First-principles data

Compound  Symmetry  Functional  Remark  Energy of mixing from Fr4HgP2 and Fr4HgAs2 in the R-3m structure [meV/atom]
Fr₄HgAsP  P2₁/m, No. 11  SCAN+rVV10  doubtful: it includes the strain energy of another functional's geometry  0.652